Computed values

At the a calculation of effective masses (r²SCAN on HSE06's structure, without spin-orbit coupling) level, Li2BaGeO4 (space group I-42m) shows a hole effective mass in the lightest direction of 1.24 m₀, a mh* along the heaviest direction of 2.60 m₀, an energy separation to the next band at the valence band maximum of 0.60 eV, a minimum CB to CB+1 separation ΔE_min around the CBM of 1.34 eV, a minimum splitting between the top two valence bands near the VBM of 0.00 eV and a splitting between the spin-up and spin-down conduction band minima of 0.00 eV. At the a calculation of effective masses (r²SCAN on HSE06's structure, without spin-orbit coupling) level, HfSnN2 (space group P4/nmm) shows a hole effective mass in the lightest direction of 0.15 m₀, a mh* along the heaviest direction of 1.25 m₀, an energy separation to the next band at the valence band maximum of 1.26 eV, a minimum CB to CB+1 separation ΔE_min around the CBM of 1.11 eV and a minimum splitting between the top two valence bands near the VBM of 0.91 eV. According to a calculation of effective masses (r²SCAN on HSE06's structure, without spin-orbit coupling), trigonal CLiN₃Sn (space group P3m1) has a hole effective mass in the lightest direction of 2.87 m₀, a mh* along the heaviest direction of 41.58 m₀, an energy separation to the next band at the valence band maximum of 0.00 eV, a smallest r²SCAN direct gap between the first and second conduction bands near the band edge of 5.00 eV and a minimum splitting between the top two valence bands near the VBM of 0.00 eV. According to a calculation of effective masses (r²SCAN on HSE06's structure, without spin-orbit coupling), chalcopyrite MgSiN2 (space group I-42d) has a hole effective mass in the lightest direction of 1.55 m₀, a mh* along the heaviest direction of 1.92 m₀, an energy separation to the next band at the valence band maximum of 0.65 eV, a minimum CB to CB+1 separation ΔE_min around the CBM of 0.88 eV and a minimum splitting between the top two valence bands near the VBM of 0.19 eV. According to a calculation of effective masses (r²SCAN on HSE06's structure, without spin-orbit coupling), hexagonal AlBiO₆Te (space group P6₃22) has a hole effective mass in the lightest direction of 0.68 m₀, a mh* along the heaviest direction of 0.94 m₀, an energy separation to the next band at the valence band maximum of 0.89 eV, a minimum CB to CB+1 separation ΔE_min around the CBM of 0.96 eV, a minimum splitting between the top two valence bands near the VBM of 0.74 eV and a splitting between the spin-up and spin-down conduction band minima of 0.00 eV. According to a calculation of effective masses (r²SCAN on HSE06's structure, without spin-orbit coupling), ZnGeAsP (space group Pmc21) has a hole effective mass in the lightest direction of 0.16 m₀, a mh* along the heaviest direction of 0.96 m₀, an energy separation to the next band at the valence band maximum of 0.22 eV, a minimum CB to CB+1 separation ΔE_min around the CBM of 0.06 eV, a minimum splitting between the top two valence bands near the VBM of 0.15 eV and a larger of the average electron and hole effective masses in r2SCAN of 0.35 m₀. At the a calculation of effective masses (r²SCAN on HSE06's structure, without spin-orbit coupling) level, zinc orthosilicate phase II shows a hole effective mass in the lightest direction of 4.52 m₀, a mh* along the heaviest direction of 8.96 m₀, an energy separation to the next band at the valence band maximum of 0.14 eV, a minimum CB to CB+1 separation ΔE_min around the CBM of 3.76 eV and a minimum splitting between the top two valence bands near the VBM of 0.02 eV. According to a calculation of effective masses (r²SCAN on HSE06's structure, without spin-orbit coupling), monoclinic rubidium copper zirconium sulfide (Rb₂Cu₂ZrS₄) (space group C2/m) has a hole effective mass in the lightest direction of 0.40 m₀, an energy separation to the next band at the valence band maximum of 0.43 eV, a minimum CB to CB+1 separation ΔE_min around the CBM of 1.24 eV, a minimum splitting between the top two valence bands near the VBM of 0.34 eV, a splitting between the spin-up and spin-down conduction band minima of 0.00 eV and a depth of the highest opposite-spin valence state below the valence band maximum of 0.00 eV.